First-principles data

* a-InGaZnO4 (cooling rate 3 K/ps), O atom (of a hydroxyl; neighbours Ga at 1.90 Å (which has 4 O), Zn at 2.03 Å (4 O), Zn at 2.15 Å (5 O); H at 1.022 Å; 1.02 Å from the defect) at interstitial H (charge -1; as a hydroxyl; nearest metals Ga at 2.3 Å, Zn at 2.4 Å, Zn at 2.5 Å, Zn at 2.6 Å and In at 2.6 Å): r²SCAN ΔSCF (remark: a learned potential made the glass; it may ionize in a larger cell; metals trap two of the electrons, and in HSE06 such forms are almost never as stable as charge +1; without the cell's charged background, about 0.2 eV higher per unit of positive charge) O 1s core-level shift (CLS) from the mean O binding energy in the pristine film 0.87 eV